{"compound": "reaction CoCp(CO)* → Co(Cp)* + CO* on Co/Si-terminated CoSi2(110)", "method": "r2SCAN+rVV10//rev-vdW-DF2", "remark": "this method puts whole depositions too far uphill", "energy change of the surface reaction, each species adsorbed on its own [eV]": -0.50}
{"compound": "reaction Ru(CH2CHCHCH2)(PhEt)* → Ru(cyclo[C(CH2CH2)CHCHCHCHCH])(CH2CHCHCH2)* + H* on Ru(10-15)", "system": "PhEt: ethylbenzene", "method": "r2SCAN+rVV10//rev-vdW-DF2", "remark": "this method puts whole depositions too far uphill; a bond is so stretched that an adsorbate may be little more than its pieces", "energy change of the surface reaction, each species adsorbed on its own [eV]": -1.59}
{"compound": "reaction RuF4* → RuF3* + F* on Al-terminated RuAl(100) precovered with 11.2 F per nm²", "system": "1.07 nm² cell", "method": "r2SCAN+rVV10//rev-vdW-DF2", "remark": "this method puts whole depositions too far uphill; the surface itself rearranges; the layer rearranges into a higher form than its reference, and a lower one may exist", "energy change of the surface reaction, each species adsorbed on its own [eV]": 0.90}
{"compound": "clean Cu(111) surface", "system": "reaction MoCl5 → MoCl4* + Cl* at a full inhibitor layer of butanethiol (bound by BuSH → C4H9S* + ½ H2; 6.1 per nm²), less one molecule per cell,, 1.48 nm² cell", "method": "rev-vdW-DF2//r2SCAN+rVV10", "remark": "not checked against measurements; includes a rearrangement of the surface; the inhibitors move aside, over an unknown barrier", "final-state energy with products adsorbed, relative to reactants at infinite separation [eV]": -1.39}
{"compound": "the reaction Al(N(CH3)2)Cl2* → Al(N(CH3)2)Cl* + Cl* on Al-terminated γ-TiAl(110)", "method": "optB88-vdW//rev-vdW-DF2", "remark": "this method puts whole depositions too far uphill", "energy change of the surface reaction, each species adsorbed on its own [eV]": 0.24}
{"compound": "dissociation of adsorbed CH2OH into adsorbed CHOH and H on the Al/Ir-terminated IrAl(110) surface", "method": "optB88-vdW//rev-vdW-DF2", "remark": "not checked against measurements", "energy change of the surface reaction, each species adsorbed on its own [eV]": -0.18}
{"compound": "the reaction CCCHCHCC* → CCHCHCC* + C* on Mo(321)", "method": "optB88-vdW//rev-vdW-DF2", "remark": "not checked against measurements", "energy change of the surface reaction, each species adsorbed on its own [eV]": -0.19}
{"compound": "wurtzite CoO(0001) with 5.7 bridging OH per nm² (a model of native cobalt oxide)", "system": "reaction Ru(EtCp)2 → C14H17Ru* + H* (by C-H scission, and then H2O leaves to the gas; Ru(EtCp)2 = bis(ethylcyclopentadienyl)ruthenium) at a full inhibitor layer of acetylacetone (enol) (bound by Hacac + OH* → C5H7O2* + H2O; 2.8 per nm²), less one molecule per cell,, 1.40 nm² cell", "method": "rev-vdW-DF2//r2SCAN+rVV10", "remark": "not checked against measurements; this method nearly closes the oxide's gap", "final-state energy with products adsorbed, relative to reactants at infinite separation [eV]": 0.39, "E(separated products) − E(separated reactants) [eV]": 1.07}
{"compound": "the reaction SiClF* → SiF* + Cl* on Si-terminated C49-TiSi2(021) (axes a < c < b)", "method": "r2SCAN+rVV10//rev-vdW-DF2", "remark": "not checked against measurements", "energy change of the surface reaction, each species adsorbed on its own [eV]": -0.59}
{"compound": "Al(C2H5)I* → AlI* + C2H5* on Al-terminated Al3Ti(110)", "method": "rev-vdW-DF2", "remark": "this method puts whole depositions too far uphill", "energy change of the surface reaction, each species adsorbed on its own [eV]": 0.48}
{"compound": "dissociation of adsorbed CNH2 into CNH* and H* on Si-terminated t-MoSi2(112) (tetragonal)", "method": "RPBE//rev-vdW-DF2", "remark": "not checked against measurements", "energy change of the surface reaction, each species adsorbed on its own [eV]": 0.02}
{"compound": "amorphous Ta2O5 surface with an OH density of 4.7 nm⁻²", "system": "reaction HfCp(NMe2)3 → Hf(C5H5)(NMe2)2* + NMe2* (HfCp(NMe2)3 = (cyclopentadienyl)tris(dimethylamido)hafnium), 1.27 nm² cell", "method": "optB88-vdW//r2SCAN+rVV10", "remark": "not checked against measurements; one patch of a glass that a learned potential made; the slab has a lower form", "final-state energy with products adsorbed, relative to reactants at infinite separation [eV]": -2.20}
{"compound": "Si(100)-(2×1), with one H on each dimer atom", "system": "etch step (*O)(*Si)(*SiH)SiH + H2O2(g) → (*O)(*SiH)SiH(OH) + *Si(OH) (H2O2 breaking the Si-Si back bond; O inserted in one of its back bonds), 1.18 nm² cell", "method": "r2SCAN+rVV10", "remark": "not checked against measurements", "E(product) − E(separated reactants) [eV]": -5.05}
{"compound": "the reaction CH2C(NH)NH2* → CH2C(N)NH2* + H* on Ni/Si-terminated NiSi(111)", "method": "rev-vdW-DF2", "remark": "not checked against measurements", "energy change of the surface reaction, each species adsorbed on its own [eV]": -0.49}
{"compound": "*SiBrCH3 → *SiCH3 + *Br on Mo3Si(110) (Si-terminated)", "method": "r2SCAN+rVV10//rev-vdW-DF2", "remark": "not checked against measurements", "energy change of the surface reaction, each species adsorbed on its own [eV]": -0.12}
{"compound": "dissociation of adsorbed SiCl2 into adsorbed SiCl and Cl on the Co/Si-terminated CoSi(100) surface", "method": "optB88-vdW//rev-vdW-DF2", "remark": "not checked against measurements", "energy change of the surface reaction, each species adsorbed on its own [eV]": -0.06}